Calculated properties

With r2SCAN, we obtain for an O atom (bonded to 1 In, 1 Ga and 1 Zn; 2.89 Å from the defect) at an O vacancy holding one H (charge -1; as H on metal; the missing O was bonded to 1 In, 2 Ga and 1 Zn; nearest metals Ga at 1.8 Å, Ga at 2.2 Å, In at 2.5 Å, Ga at 3.0 Å and Zn at 3.2 Å) in amorphous In-Ga-Zn-O (In:Ga:Zn = 3:2:1) (remark: not checked against measurements; a learned potential made the glass; it may ionize in a larger cell; metals trap two of the electrons, and in HSE06 such forms are almost never as stable as charge +1; includes a lasting rearrangement of the glass; without the cell's charged background, about 0.2 eV higher per unit of positive charge; with the core hole its sign may differ) an initial-state contribution to the O 1s binding energy shift from the average over O atoms in the defect-free film of -0.60 eV and an initial-state O 1s core-level binding energy shift relative to the same atom in the defect-free structure of -0.23 eV.

Calculations on an O atom (bonded to 1 Ga and 3 Zn; 3.17 Å from the defect) at interstitial H (charge -1; as a hydroxyl; nearest metals Zn at 2.3 Å, Ga at 2.5 Å, Ga at 3.1 Å, Zn at 3.4 Å and Ga at 3.4 Å) in amorphous Ga-Zn oxide (Ga:Zn = 2:1) with r2SCAN (remark: not checked against measurements; a learned potential made the glass; metals trap two of the electrons; without the cell's charged background, about 0.2 eV higher per unit of positive charge; with the core hole its sign may differ) yield an initial-state contribution to the O 1s binding energy shift from the average over O atoms in the defect-free film of 0.48 eV and an initial-state O 1s core-level binding energy shift relative to the same atom in the defect-free structure of 0.00 eV.

Calculations on an O atom (of a hydroxyl; neighbours Ga at 1.82 Å (which has 4 O), Ga at 1.85 Å (4 O); H at 1.089 Å; 1.09 Å from the defect) at an O vacancy with two H 2.7 and 4.2 Å away (charge +2; as one H on metal and a hydroxyl; the missing O was bonded to 3 Ga; the metals nearest to the vacant site are Ga at 2.0 Å, Ga at 2.1 Å, Ga at 2.4 Å, Ga at 2.8 Å and Ga at 3.4 Å) in amorphous oxide of Ga and Zn in the atomic ratio 5:1 with r2SCAN (remark: not checked against measurements; a learned potential made the glass; without the cell's charged background, about 0.2 eV higher per unit of positive charge; with the core hole its sign may differ) yield an initial-state contribution to the O 1s binding energy shift from the average over O atoms in the defect-free film of 0.48 eV and an initial-state O 1s core-level binding energy shift relative to the same atom in the defect-free structure of 0.62 eV.

Calculations on an O atom (of a hydroxyl; neighbours Zn at 2.04 Å (which has 5 O), Zn at 2.04 Å (4 O), Zn at 2.09 Å (4 O); H at 1.002 Å; 1.0 Å from the defect) at interstitial H (charge -1; as a hydroxyl; nearest metals Zn at 2.3 Å, Zn at 2.5 Å, Zn at 2.5 Å, Zn at 2.6 Å and Ga at 2.9 Å) in amorphous In-Ga-Zn oxide (In:Ga:Zn = 1:1:4) with r2SCAN (remark: not checked against measurements; a learned potential made the glass; it may ionize in a larger cell; metals trap two of the electrons, and in HSE06 such forms are almost never as stable as charge +1; includes a lasting rearrangement of the glass; without the cell's charged background, about 0.2 eV higher per unit of positive charge; with the core hole its sign may differ) yield an initial-state contribution to the O 1s binding energy shift from the average over O atoms in the defect-free film of 0.55 eV and an initial-state O 1s core-level binding energy shift relative to the same atom in the defect-free structure of 0.84 eV.

Calculations on an O atom (bonded to 3 In and 1 Ga; 3.67 Å from the defect) at interstitial H (charge +1; as a hydroxyl; nearest metals In at 2.5 Å, In at 2.6 Å, Ga at 2.6 Å, Zn at 2.7 Å and In at 2.7 Å) in amorphous In-Ga-Zn-O (In:Ga:Zn = 2:1:3) with r2SCAN (remark: not checked against measurements; a learned potential made the glass; without the cell's charged background, about 0.2 eV higher per unit of positive charge; with the core hole its sign may differ) yield an initial-state contribution to the O 1s binding energy shift from the average over O atoms in the defect-free film of 0.41 eV and an initial-state O 1s core-level binding energy shift relative to the same atom in the defect-free structure of 0.10 eV.

With r2SCAN, we obtain for an O atom (bonded to 2 In, 1 Ga and 1 Zn; 2.85 Å from the defect) at an O vacancy (charge +2; the missing O was bonded to 2 Ga and 1 Zn; nearest metals Zn at 2.1 Å, Ga at 2.4 Å, Zn at 2.9 Å, Ga at 2.9 Å and In at 3.1 Å) in amorphous InGaZnO₄ (remark: not checked against measurements; a learned potential made the glass; without the cell's charged background, about 0.2 eV higher per unit of positive charge; with the core hole its sign may differ) an initial-state contribution to the O 1s binding energy shift from the average over O atoms in the defect-free film of 0.34 eV and an initial-state O 1s core-level binding energy shift relative to the same atom in the defect-free structure of 0.23 eV.

Calculations on an O atom (neighbours In at 2.12 Å (which has 6 O), In at 2.17 Å (5 O), In at 2.17 Å (5 O), In at 2.43 Å (6 O); 3.64 Å from the defect) at an O vacancy holding one H (charge +1; as H on metal; the missing O was bonded to 3 In; nearest metals In at 1.9 Å, In at 2.0 Å, In at 2.1 Å, Zn at 3.5 Å and In at 3.5 Å) in amorphous oxide of In and Zn in the atomic ratio 5:1 with r2SCAN (remark: not checked against measurements; a learned potential made the glass; without the cell's charged background, about 0.2 eV higher per unit of positive charge; with the core hole its sign may differ) yield an initial-state contribution to the O 1s binding energy shift from the average over O atoms in the defect-free film of -0.23 eV and an initial-state O 1s core-level binding energy shift relative to the same atom in the defect-free structure of -0.49 eV.

Calculations on an O atom (bonded to 2 In and 1 Ga; to 2 In and 2 Ga without the defect; 3.29 Å from the defect) at interstitial H (charge -1; as a hydroxyl; nearest metals Ga at 2.4 Å, In at 2.7 Å, In at 2.8 Å, Ga at 2.8 Å and In at 3.0 Å) in amorphous oxide of In and Ga in the atomic ratio 2:1 with r2SCAN (remark: not checked against measurements; a learned potential made the glass; it may ionize in a larger cell; metals trap two of the electrons, and in HSE06 such forms are almost never as stable as charge +1; without the cell's charged background, about 0.2 eV higher per unit of positive charge; with the core hole its sign may differ) yield an initial-state contribution to the O 1s binding energy shift from the average over O atoms in the defect-free film of -0.47 eV and an initial-state O 1s core-level binding energy shift relative to the same atom in the defect-free structure of -1.31 eV.

With r2SCAN, we obtain for an O atom (bonded to 1 In and 2 Ga; 3.00 Å from the defect) at interstitial H (charge +1; as a hydroxyl; nearest metals Ga at 2.5 Å, Ga at 2.6 Å, In at 2.8 Å, Ga at 2.8 Å and Ga at 2.8 Å) in amorphous oxide of In and Ga in the atomic ratio 1:5 (remark: not checked against measurements; a learned potential made the glass; includes a lasting rearrangement of the glass; without the cell's charged background, about 0.2 eV higher per unit of positive charge; with the core hole its sign may differ) an initial-state contribution to the O 1s binding energy shift from the average over O atoms in the defect-free film of 0.20 eV and an initial-state O 1s core-level binding energy shift relative to the same atom in the defect-free structure of -0.07 eV.